DFT results

Formula	Space group	Case	Method	Formation energy from the elements [eV/atom]	measured
La12Sn3TcO24	R-3	-	DFT (r2SCAN)	-3.08	-
BiTa7O19	P-6c2	-	DFT (r2SCAN)	-2.95	-
Ba1 Cd1 In1 Li1 Se4	I-4, tetragonal	-	DFT (r2SCAN)	-1.29	-
Ti9C6Bi2	Cm	-	DFT (r2SCAN)	-0.78	-
Cu4 S20 Sc10 Tl5	P2/m, monoclinic	-	r2SCAN+rVV10	-1.57	-
tin(II) oxide	Pca2_1, orthorhombic	-	DFT (r2SCAN)	-1.36	SnO (P4/nmm): formation enthalpy = -280.7 kJ/mol, or -1.455 eV/atom (298 K)
ZnSn5(PO4)6	R3	-	DFT (r2SCAN)	-2.13	-
WMo2S14	C2	-	HSE06+D3	-0.46	-
(H3O)6Sn2SbCl18·24H2O	P-1, triclinic	NM calculation	r2SCAN+rVV10	-1.08	-
C17 Ta36	P-3m1, trigonal	NM calculation	DFT (r2SCAN)	-0.65	-
C2 Tl2 Zr3	P6_3/mmc, hexagonal	-	DFT-PBEsol	-0.66	-
Mo3Au2Si6	I4/mmm	-	DFT (r2SCAN)	-0.23	-
Be2ZrTiTe2	Amm2	-	r2SCAN+rVV10	-0.62	-
Se1 Sr2 Te1	R-3m, rhombohedral	-	r2SCAN+rVV10	-2.20	-
ThNi3	Immm	-	r2SCAN+rVV10	-0.33	-
beryllium tungstate	Pm-3n, cubic	-	DFT (r2SCAN)	-2.48	-
Au7 C4 Ta6	R3m, rhombohedral	-	DFT (r2SCAN)	-0.41	-
C1 La1 N1 Si1	Cmce, orthorhombic	-	hybrid DFT (HSE06)	-0.75	-
TeO2	I41/a	-	r2SCAN+rVV10	-0.99	TeO2 (P41212): formation enthalpy = -78 kcal/mol (298 K)
Bi7 La1 Se12	P2_1/m, monoclinic	-	r2SCAN+rVV10	-0.66	-
C1 Sc1 Ti1	R-3m, rhombohedral	-	DFT (r2SCAN)	-0.60	-
Cu2 O4 Zr1	I4_1/a, tetragonal	-	r2SCAN+U	-2.08	-
Be1 Cu4	I4/mmm, tetragonal	-	DFT (r2SCAN)	-0.04	-
BiCuRuS4	P21	-	HSE06+D3	-0.43	-